DFT results

Formula & Case & Theory & Remark & Segregation energy E$_{seg}$ relative to the centre of the film (negative if favourable) [eV per La] \\
\hline
a free-standing (111) film of 6 cation layers cut from polar orthorhombic (Pca21) HfO2 & polar axis c, with 1 × (OH⁻ added on the positive face and H⁺ added on the negative face), doped with 1 La for Hf and 1 interstitial H per 45 Å² cell, dopants in the outermost cation layer at the polarization's negative face & one-shot HSE06 on r2SCAN+rVV10 orbitals and geometries & the same calculation in r2SCAN+rVV10 missed its lab check & -2.408 \\
slab model of the orthorhombic Pca21 Hf$_{0.5}$Zr$_{0.5}$O$_{2}$ (111) surface (free-standing, 6 cation layers) & polar axis c, Hf and Zr in alternate planes, with 1 × (OH⁻ added on the positive face and H⁺ added on the negative face), doped with 2 La for Hf and 1 O vacancy per 45 Å² cell, dopants in the outermost cation layer at the polarization's positive face & r2SCAN+rVV10 & this method missed its lab check; the doped film is only metastable with the dopants in the middle & -1.415 \\